Computed values

[harmonic transition-state theory on r2SCAN+rVV10//rev-vdW-DF2] H2* + I* → HI* + H* step on the Si-terminated (110) facet of Mo5Si3 (remark: the same calculation in rev-vdW-DF2 missed its lab check on barriers): base-10 logarithm of the per-site forward rate constant in s⁻¹ at 200 °C and unit coverages = -4.5, base-10 logarithm of the per-site forward rate constant in s⁻¹ at 300 °C and unit coverages = -2.1, base-10 logarithm of the per-site forward rate constant in s⁻¹ at 400 °C and unit coverages = -0.3, 300 °C reverse rate constant per site at unit coverages, log10(k/s⁻¹) = 9.1
[rev-vdW-DF2] hydroxylated monoclinic HfO2(-111), with 2.3 terminal OH and 2.3 bridging OH per nm², band of the bend of OH bonded to two Hf (one mode per cell) at the reacting site after the step O-MoF5* + H2O → O-MoF4(OH)* + HF (earlier: MoF6 binds at O-H and loses F as HF), 1.3 nm² cell (remark: such values missed their lab check in r2SCAN+rVV10; other bonds also changed, which the equation doesn't show; the product may have lower forms): ν̃_harm = 729 1/cm
[DFT-r2SCAN] bixbyite In2O3 [Ia-3], N on O's site next to a vacancy of In, on the In site with 6 O neighbours at a mean 2.19 Å, net spin 1 μB at charge +3 and 0 μB at charge +2 (remark: it has rearranged away from the named sites; one charge is never the lowest (negative U); the same atoms are lower as another defect; one charge would lose its carrier to a band; the host itself traps this carrier about as well; this method missed its lab check): E(3+/2+) - E_VBM = -0.33 eV, E_CBM - E(3+/2+) = 2.00 eV
[r2SCAN+rVV10] β-Si3N4(0001) with surface densities of 6.0 nm⁻² for NH2 and 6.0 nm⁻² for NH, band of the Si-N stretch of NH2 bonded to Hf and Si (the higher in wavenumber of 2 such; one mode per cell) at the reacting site after the step N-H* + N-Hf(NH2)3* → (N)2Hf(NH2)2* + NH3 (earlier: HfCl4 binds at N-H and loses Cl as HCl, then NH3 replaces the grafted group's Cl with NH2, releasing HCl (three times)), computational cell 1.5 nm² in area (remark: such values missed their lab check in r2SCAN+rVV10; the product may have lower forms): ν̃_harm = 812 1/cm, harmonic frequency with H replaced by D = 779 1/cm